1. ErPmNa$_{2}$Te$_{4}$ (P2/m): r2SCAN+rVV10 shifted to the HSE06 gap refractive index at 589 nm (perpendicular to the ab plane) 2.77, refractive index at 589 nm (along b) 3.11, refractive index at 589 nm (along a) 3.11
2. RhF$_{3}$ (R$\bar{3}$c): r2SCAN shifted to the HSE06 gap refractive index at 589 nm (across c) 2.17, refractive index at 589 nm (along c) 2.25
3. SrLaFeVO6 (P1): r2SCAN+U shifted to the HSE06 gap refractive index at 589 nm (nearly perpendicular to the ab plane) 2.32, refractive index at 589 nm (at 27° from a) 2.35, refractive index at 589 nm (at 28° from b) 2.39
4. C7H9FO2 (C2/c): r2SCAN+rVV10 shifted to the HSE06 gap refractive index at 589 nm (at 29° from c) 1.52, refractive index at 589 nm (along b) 1.73, refractive index at 589 nm (at 29° from a) 2.20
5. FrEuSb (P4/nmm): r2SCAN+rVV10 shifted to the HSE06 gap refractive index at 589 nm (across c) 2.37, refractive index at 589 nm (along c) 2.50
6. Ta$_{2}$CoF$_{12}$ (P$\bar{1}$): r2SCAN+U+rVV10 shifted to the HSE06 gap refractive index at 589 nm (at 35° from c) 1.57, refractive index at 589 nm (at 44° from a) 1.59, refractive index at 589 nm (at 25° from b) 1.59
7. Cm$_{5}$Nb$_{2}$O$_{12}$ (C2/m): r2SCAN shifted to the HSE06 gap refractive index at 589 nm (along b) 1.63, refractive index at 589 nm (along c) 2.23, refractive index at 589 nm (perpendicular to the bc plane) 2.31
8. Pu$_{3}$AlS$_{6}$ (Cmc2$_{1}$): r2SCAN shifted to the HSE06 gap refractive index at 589 nm (along a) 2.64, refractive index at 589 nm (along b) 2.46, refractive index at 589 nm (along c) 2.62
9. Pu$_{3}$O$_{8}$ (Cmcm): r2SCAN shifted to the HSE06 gap refractive index at 589 nm (along a) 2.25, refractive index at 589 nm (along b) 3.83, refractive index at 589 nm (along c) 2.91
10. ZnTlRb$_{2}$Cl$_{5}$ (I4/mcm): r2SCAN+rVV10 shifted to the HSE06 gap refractive index at 589 nm (across c) 1.78, refractive index at 589 nm (along c) 1.81
11. orthorhombic ErP$_{5}$O$_{14}$: r2SCAN shifted to the HSE06 gap refractive index at 589 nm (along a) 1.62, refractive index at 589 nm (along b) 1.62, refractive index at 589 nm (along c) 1.64
12. C$_{6}$H$_{18}$Si$_{2}$Te (C2/c): r2SCAN+rVV10 shifted to the HSE06 gap refractive index at 589 nm (at 28° from c) 1.67, refractive index at 589 nm (along b) 1.74, refractive index at 589 nm (at 14° from a) 1.79